{"compound": "L12 Pt3Ni(111) surface", "system": "t_film = 6.7 Å", "method": "PBE", "remark": "not the ground state", "D(E) averaged from about 0.2 eV below to about 0.2 eV above E_F [states/eV per atom]": 1.835, "near-E_F spin polarization [%]": -50.23, "largest atomic spin magnetic moment [Bohr magnetons]": 0.945}
{"compound": "FeSi-type manganese monosilicide(001) surface", "system": "t_film = 9.0 Å", "method": "PBE", "D(E) averaged from about 0.2 eV below to about 0.2 eV above E_F [states/eV per atom]": 0.547, "near-E_F spin polarization [%]": -37.69, "largest atomic spin magnetic moment [Bohr magnetons]": 2.729}
{"compound": "ThPd", "space_group": "Pnma", "system": "(001) surface, 5.8 Å film", "method": "r2SCAN", "D(E) averaged from about 0.2 eV below to about 0.2 eV above E_F [states/eV per atom]": 1.373}
{"compound": "hexagonal ZrMoN2(11-20) surface", "space_group": "P-6m2", "system": "t_film = 7.5 Å", "method": "rev-vdW-DF2", "D(E) averaged from about 0.2 eV below to about 0.2 eV above E_F [states/eV per atom]": 0.732}